DFT results

r2SCAN+SOC gives the tetragonal ZnLa2Ca (110) surface (space group P4mm) (film 10.3 angstroms in thickness) an electronic density of states near the Fermi level (within about 0.2 eV) of 1.105 states/eV per atom.
HISS predicts that Sc5Au4In (space group P4/mmm) has an electronic density of states near the Fermi level (within about 0.2 eV) of 0.414 states/eV per atom.
r2SCAN+SOC predicts that the rhombohedral LaCa2N2 (11-20) surface (space group R-3m) (film 3.7 angstroms in thickness) has an electronic density of states near the Fermi level (within about 0.2 eV) of 0.242 states/eV per atom.
r2SCAN+SOC predicts that the tetragonal PtMo (101) surface (space group P4/mmm) (film 4.5 angstroms in thickness) (remark: doubtful) has an electronic density of states near the Fermi level (within about 0.2 eV) of 1.094 states/eV per atom.
vdW-DF2 predicts that orthorhombic Sn3PdPt2La2Ca (space group Amm2) has an electronic density of states near the Fermi level (within about 0.2 eV) of 0.426 states/eV per atom.
PBEsol predicts that the tetragonal ZnAgSc4 (110) surface (space group P4/mmm) (film 6.9 angstroms in thickness) has an electronic density of states near the Fermi level (within about 0.2 eV) of 1.435 states/eV per atom.
WC gives the orthorhombic ScGe (001) surface (space group Pnma) (film 8.1 angstroms in thickness) an electronic density of states near the Fermi level (within about 0.2 eV) of 0.936 states/eV per atom.
HSE06 gives the hexagonal Bi2GaZr3Hf3 (10-10) surface (space group P-62m) (film 19.7 angstroms in thickness) an electronic density of states near the Fermi level (within about 0.2 eV) of 0.518 states/eV per atom.
MS-B86bl gives monoclinic ReMo2Se6 (space group Cm) an electronic density of states near the Fermi level (within about 0.2 eV) of 0.447 states/eV per atom.
r2SCAN+SOC predicts that the (100) surface of TaWN (space group P4/nmm) (9.2 Å film) has an electronic density of states near the Fermi level (within about 0.2 eV) of 0.506 states/eV per atom.
vdW-DF3-opt2 predicts that the monoclinic CaO4 (110) surface (space group P2/m) (film 9.1 angstroms in thickness) (remark: doubtful: the average over energy may be far from the value at the Fermi level itself, and can even change the other way) has an electronic density of states near the Fermi level (within about 0.2 eV) of 1.235 states/eV per atom.
HSE06 gives trigonal Al6PdLa2 (space group P-3m1) an electronic density of states near the Fermi level (within about 0.2 eV) of 0.475 states/eV per atom.
r2SCAN+SOC gives the tetragonal CuIr8 (100) surface (space group I4/mmm) (film 8.1 angstroms in thickness) an electronic density of states near the Fermi level (within about 0.2 eV) of 1.189 states/eV per atom.
r2SCAN predicts that a thin (110)-oriented layer of AlNiSc2 (≈9 Å thick, Al → Mg substitution at the outermost Al sites) has an electronic density of states near the Fermi level (within about 0.2 eV) of 0.825 states/eV per atom.
r2SCAN+D3(BJ) predicts that tetragonal PdSc2Si2 (space group P4/mbm) has an electronic density of states near the Fermi level (within about 0.2 eV) of 0.506 states/eV per atom.
HSE06 gives tetragonal Ga3MgCa (space group I-4m2) an electronic density of states near the Fermi level (within about 0.2 eV) of 0.198 states/eV per atom.